- Zr6FeGa2 in P-62m, double counting: fixed, kelvin: 600: r²SCAN+DMFT at 600 K with a fixed double counting magnetic ions' share of the states at the poorer edge of the gap by DMFT, taken as 0 if there is no gap or a wide band sets it 0.00 %
- Sc₂NiPt in #225, double counting: fixed, kelvin: 600: r²SCAN+DMFT at 600 K with a fixed double counting magnetic ions' share of the states at the poorer edge of the gap by DMFT, taken as 0 if there is no gap or a wide band sets it 0.00 %
- alpha-copper(II) orthovanadate, double counting: following, kelvin: 600: r²SCAN+DMFT at 600 K magnetic ions' share of the states at the poorer edge of the gap by DMFT, taken as 0 if there is no gap or a wide band sets it 42 %
- double perovskite Sr₂LuRuO₆, double counting: following, kelvin: 600: PBEsol+DMFT at 600 K magnetic ions' share of the states at the poorer edge of the gap by DMFT, taken as 0 if there is no gap or a wide band sets it 51 %
- K₃V₃O₈ in #164, double counting: following, kelvin: 600: PBEsol+DMFT at 600 K magnetic ions' share of the states at the poorer edge of the gap by DMFT, taken as 0 if there is no gap or a wide band sets it 73 %
- tetragonal cupric chromite in #141, double counting: fixed, bands: pbesol, kelvin: 600: PBEsol+DMFT at 600 K with a fixed double counting magnetic ions' share of the states at the poorer edge of the gap by DMFT, taken as 0 if there is no gap or a wide band sets it 16 %
- CoNiSi in #62, double counting: fixed, kelvin: 600: r²SCAN+DMFT at 600 K with a fixed double counting magnetic ions' share of the states at the poorer edge of the gap by DMFT, taken as 0 if there is no gap or a wide band sets it 0.00 %